Simulation summary

H interstitial near the SiO2/4H-SiC(1-100) interface, within amorphous SiO2, 1.7 Å off interface 1, attached to 1 O in charge state q = +1, to 1 O in charge state q = -1 by HSE06 (remark: one site in one model; its rebonding leaves an atom further out short of a bond; involves a charge that breaks a bond of the interface's own; the H stays a proton, with its electrons on the stack's own atoms; this method missed its lab check) → optical charge-transition level from charge 0 to -1, relative to the 4H-SiC VBM 2.59 eV, Franck-Condon relaxation energy in charge state -1 after the vertical transition from 0 0.63 eV, mass-weighted structural difference between the equilibrium geometries in charge states 0 and -1 1.9 amu^½ Å